DFT results

1. molybdenum diphosphide in Cmc2_1: HSE06 electronic DOS in a window of about ±0.2 eV centered on the Fermi energy 0.116 states/eV per atom, G_H 148.2 GPa, VRH Young's modulus 355.0 GPa, total energy with respect to the C2/m structure -40.62 meV per atom, Poisson's ratio ν_H in the Hill approximation 0.198, polycrystalline longitudinal elastic wave velocity v_l 8.051 km/s
2. Cu7Pb in I4/mmm: r2SCAN electronic DOS in a window of about ±0.2 eV centered on the Fermi energy 0.302 states/eV per atom, G_H 27.92 GPa, VRH Young's modulus 78.01 GPa, C11 175.1 GPa, C12 83.06 GPa, C13 121.8 GPa
3. DyCu2Pb2 in I4/mmm: PBEsol (remark: doubtful) electronic DOS in a window of about ±0.2 eV centered on the Fermi energy 1.726 states/eV per atom
4. TiNbCo5Pt in Pmm2: HSE06 electronic DOS in a window of about ±0.2 eV centered on the Fermi energy 0.364 states/eV per atom
5. CdSiN2 in R-3m: revTPSS electronic DOS in a window of about ±0.2 eV centered on the Fermi energy 0.201 states/eV per atom, mean Fermi velocity ⟨v_F⟩ 2.404 10⁵ m/s
6. Mn2PtPdNi2 in P4/mmm, at 2 GPa: MGGAC electronic DOS in a window of about ±0.2 eV centered on the Fermi energy 0.492 states/eV per atom, degree of spin polarisation around E_F -39.14 %, largest local spin magnetic moment μ_spin 3.908 μ_B
7. La3RuGa2Zn3 in P-62m: r2SCAN+SOC electronic DOS in a window of about ±0.2 eV centered on the Fermi energy 0.824 states/eV per atom
8. NiAs-type titanium monoselenide, 3 GPa: PBEsol electronic DOS in a window of about ±0.2 eV centered on the Fermi energy 0.527 states/eV per atom, mean Fermi velocity ⟨v_F⟩ 2.540 10⁵ m/s
9. Ag in I4/mmm: PBEsol electronic DOS in a window of about ±0.2 eV centered on the Fermi energy 0.276 states/eV per atom, mean Fermi velocity ⟨v_F⟩ 13.89 10⁵ m/s
10. Ni2CoCuIn2 in P3m1, on the lattice of Ni2AgCuIn2: r2SCAN electronic DOS in a window of about ±0.2 eV centered on the Fermi energy 0.466 states/eV per atom, degree of spin polarisation around E_F -6.52 %, largest local spin magnetic moment μ_spin 1.695 μ_B
11. Sr3Zn4Si2 in C2/m, 1.5 GPa: PBEsol electronic DOS in a window of about ±0.2 eV centered on the Fermi energy 0.426 states/eV per atom
12. Ni5GeSi in P4/mmm: vdW-DF3-opt2 electronic DOS in a window of about ±0.2 eV centered on the Fermi energy 0.248 states/eV per atom
13. La2NiVO6 in R-3, 4.5 GPa: LDA electronic DOS in a window of about ±0.2 eV centered on the Fermi energy 0.490 states/eV per atom, degree of spin polarisation around E_F -97.99 %, largest local spin magnetic moment μ_spin 1.278 μ_B
14. In5Sn3 in P4/mmm: WC (remark: doubtful) electronic DOS in a window of about ±0.2 eV centered on the Fermi energy 0.435 states/eV per atom
15. Ag5Sn2 in P-1: r2SCAN-L electronic DOS in a window of about ±0.2 eV centered on the Fermi energy 0.318 states/eV per atom
16. TiAgPtAl in I-4m2: r2SCAN electronic DOS in a window of about ±0.2 eV centered on the Fermi energy 0.391 states/eV per atom, mean Fermi velocity ⟨v_F⟩ 2.901 10⁵ m/s
17. TiAu2 in I4/mmm, +1.5% biaxial strain in the (110) plane, other dimensions held: r2SCAN electronic DOS in a window of about ±0.2 eV centered on the Fermi energy 0.471 states/eV per atom, mean Fermi velocity ⟨v_F⟩ 3.374 10⁵ m/s, degree of spin polarisation around E_F 43.85 %, largest local spin magnetic moment μ_spin 0.490 μ_B, total energy per atom referenced to zero strain 8.560 meV per atom, half-trace of the in-plane stress tensor (compression negative) 5.396 GPa
18. CrIr2Zn in P4/mmm: PBEsol electronic DOS in a window of about ±0.2 eV centered on the Fermi energy 0.679 states/eV per atom, mean Fermi velocity ⟨v_F⟩ 4.885 10⁵ m/s, G_H 134.1 GPa, VRH Young's modulus 345.1 GPa, C11 542.9 GPa, C12 111.5 GPa
19. ScCo2Ga2 in I4/mmm, cell parameters taken from YCo2Ga2: optB86b-vdW electronic DOS in a window of about ±0.2 eV centered on the Fermi energy 0.633 states/eV per atom
20. ZrTiMoN3 in I4mm: PBEsol electronic DOS in a window of about ±0.2 eV centered on the Fermi energy 0.491 states/eV per atom
21. chromium diarsenide in C2/m: r2SCAN electronic DOS in a window of about ±0.2 eV centered on the Fermi energy 0.379 states/eV per atom
22. CdI2-type zirconium ditelluride, -1% axial strain in the [11-20] direction: rev-vdW-DF2 electronic DOS in a window of about ±0.2 eV centered on the Fermi energy 0.337 states/eV per atom, mean Fermi velocity ⟨v_F⟩ 4.859 10⁵ m/s, total energy per atom referenced to zero strain 0.631 meV per atom, uniaxial stress σ (positive in tension) -0.645 GPa
23. Sc3Ni4Zn2 in C2/m: r2SCAN+rVV10 electronic DOS in a window of about ±0.2 eV centered on the Fermi energy 0.535 states/eV per atom
24. CrMnAs2 in Pmn2_1, under biaxial strain of +1% in the (100) plane: r2SCAN electronic DOS in a window of about ±0.2 eV centered on the Fermi energy 0.609 states/eV per atom, degree of spin polarisation around E_F -18.43 %, largest local spin magnetic moment μ_spin 2.631 μ_B